Simulation summary

ordered In₀.₅Ga₀.₅Se in R3m, rhombohedral, gap: HSE06, wavelength: 821, thickness: 500 / r²SCAN with independent particles and HSE06's gap, at 821 nm (remark: on HSE06's gap) / index of refraction at 821 nm: 2.82 / birefringence Δn at 821 nm: 0.185